Simulation summary

Task: estimate the MACE-MPA-0 (machine-learned potential) result for the (10-10) surface of UIrAl (P-62m) (5.9 Å film).
Answer: surface energy 1.64 J/m2

Task: estimate the optB88-vdW result for the (110) Pd4SiP surface (I4_1/amd) (8.0 Å film) (remark: doubtful: it includes the strain energy of another functional's geometry).
Answer: surface energy 1.18 J/m2

Q: What does optB88-vdW give for the (100) Ti4N5 surface (I4/m) (9.9 Å film) (remark: doubtful: it includes the strain energy of another functional's geometry)?
A: The surface energy is 1.71 J/m2.

Q: What does HSE give for the (110) C54 TiSi2 surface (Fddd) (6.2 Å film) (remark: doubtful: it includes the strain energy of another functional's geometry)?
A: The surface energy is 2.15 J/m2.